First-principles data

According to SevenNet-l3i5 (machine-learned potential), the (100) surface plane of orthorhombic NiPtGe$_2$ [Pmn2$_1$, No. 31] (5.4 Å film) has a surface energy of 1.03 J/m². At the rigid-ion Morse (force field) level, the (010) surface of GeSiO4 [Cmmm] (12.2 Å film) shows a surface energy of 1.85 J/m². At the MACE-MPA-0 (machine-learned potential) level, the (10$\bar{1}$0) surface plane of rhombohedral CdPbTe$_2$ [R$\bar{3}$m, No. 166] (3.9 Å film) shows a surface energy of 0.22 J/m². According to DFT (PBE), the (010) surface of C54 TiSi2 [Fddd] (10.2 Å film) (remark: doubtful: it includes the strain energy of another functional's geometry) has a surface energy of 1.91 J/m².